{"formula": "La2NiCuC", "sg": "P4/mmm", "xc": "PBEsol", "stiffness matrix element C33 [GPa]": 242.4, "stiffness matrix element C44 [GPa]": 23.02, "intraband plasma frequency ωp (isotropic average) [eV]": 4.258, "ħω_p,ab [eV]": 3.557, "c-axis Drude plasma frequency [eV]": 5.393, "ρ × λ (directional average) [10⁻¹⁶ Ω m²]": 11.40}
{"formula": "Rb2NaLiTe2", "sg": "P-4m2", "xc": "PBEsol", "stiffness matrix element C33 [GPa]": 26.87, "stiffness matrix element C44 [GPa]": 8.13, "Poisson's ratio νH in the Hill approximation": 0.281, "longitudinal wave speed cL in a polycrystal [km s⁻¹]": 2.904, "polycrystalline transverse sound velocity [km s⁻¹]": 1.602, "Debye temperature derived from elastic moduli [K]": 163.8}
{"formula": "YPt2Al3", "sg": "P6/mmm, hexagonal", "xc": "HSE06", "stiffness matrix element C33 [GPa]": 327.1, "stiffness matrix element C44 [GPa]": 81.16, "Poisson's ratio νH in the Hill approximation": 0.260, "longitudinal wave speed cL in a polycrystal [km s⁻¹]": 5.258, "polycrystalline transverse sound velocity [km s⁻¹]": 2.995, "Debye temperature derived from elastic moduli [K]": 382.4}
{"formula": "Ta3Mo3Al2C4", "sg": "P3m1, trigonal", "xc": "PBEsol", "stiffness matrix element C33 [GPa]": 380.3, "stiffness matrix element C44 [GPa]": 153.0, "Poisson's ratio νH in the Hill approximation": 0.269, "longitudinal wave speed cL in a polycrystal [km s⁻¹]": 6.270, "polycrystalline transverse sound velocity [km s⁻¹]": 3.527, "Debye temperature derived from elastic moduli [K]": 501.3}
{"formula": "InGeSb", "sg": "P63mc", "xc": "PBEsol", "stiffness matrix element C33 [GPa]": 64.76, "stiffness matrix element C44 [GPa]": 25.62, "Poisson's ratio νH in the Hill approximation": 0.310, "longitudinal wave speed cL in a polycrystal [km s⁻¹]": 3.208, "polycrystalline transverse sound velocity [km s⁻¹]": 1.682, "Debye temperature derived from elastic moduli [K]": 189.8}
{"formula": "ScAu3Al2", "sg": "P4/mmm, tetragonal", "xc": "PBEsol", "stiffness matrix element C33 [GPa]": 181.0, "stiffness matrix element C44 [GPa]": 43.87, "intraband plasma frequency ωp (isotropic average) [eV]": 6.261, "ħω_p,ab [eV]": 6.694, "c-axis Drude plasma frequency [eV]": 5.290, "ρ × λ (directional average) [10⁻¹⁶ Ω m²]": 11.17}
{"formula": "AlSiS3", "sg": "P-31m", "xc": "HISS", "stiffness matrix element C33 [GPa]": 112.8, "stiffness matrix element C44 [GPa]": 42.20, "highest Gamma-point phonon wavenumber of the calculated cell [cm^-1]": 544.2, "Poisson's ratio νH in the Hill approximation": 0.236, "longitudinal wave speed cL in a polycrystal [km s⁻¹]": 7.483, "polycrystalline transverse sound velocity [km s⁻¹]": 4.398}
{"formula": "TiAlSi", "sg": "P-62m, hexagonal", "xc": "PBEsol", "stiffness matrix element C33 [GPa]": 185.9, "stiffness matrix element C44 [GPa]": 62.98, "Poisson's ratio νH in the Hill approximation": 0.345, "longitudinal wave speed cL in a polycrystal [km s⁻¹]": 7.091, "polycrystalline transverse sound velocity [km s⁻¹]": 3.451, "Debye temperature derived from elastic moduli [K]": 470.2}
{"formula": "Ti2WC2", "sg": "R3m, rhombohedral", "xc": "PBEsol", "stiffness matrix element C33 [GPa]": 475.5, "stiffness matrix element C44 [GPa]": 138.6, "Poisson's ratio νH in the Hill approximation": 0.262, "longitudinal wave speed cL in a polycrystal [km s⁻¹]": 7.071, "polycrystalline transverse sound velocity [km s⁻¹]": 4.014, "Debye temperature derived from elastic moduli [K]": 590.8}
{"formula": "TiNb2Si2", "sg": "P4/mbm, tetragonal", "xc": "HSE06", "stiffness matrix element C33 [GPa]": 341.4, "stiffness matrix element C44 [GPa]": 155.0, "Poisson's ratio νH in the Hill approximation": 0.216, "longitudinal wave speed cL in a polycrystal [km s⁻¹]": 7.843, "polycrystalline transverse sound velocity [km s⁻¹]": 4.718, "Debye temperature derived from elastic moduli [K]": 625.2}
{"formula": "Cr6S", "sg": "P-31m, trigonal", "xc": "GAM", "stiffness matrix element C33 [GPa]": 284.4, "stiffness matrix element C44 [GPa]": 94.33, "Poisson's ratio νH in the Hill approximation": 0.329, "longitudinal wave speed cL in a polycrystal [km s⁻¹]": 6.772, "polycrystalline transverse sound velocity [km s⁻¹]": 3.421, "Debye temperature derived from elastic moduli [K]": 497.0}
{"formula": "Al4AsTe3", "sg": "I4/mmm, tetragonal", "xc": "LDA", "stiffness matrix element C33 [GPa]": 112.9, "stiffness matrix element C44 [GPa]": 28.28, "Poisson's ratio νH in the Hill approximation": 0.275, "longitudinal wave speed cL in a polycrystal [km s⁻¹]": 4.670, "polycrystalline transverse sound velocity [km s⁻¹]": 2.602, "Debye temperature derived from elastic moduli [K]": 306.2}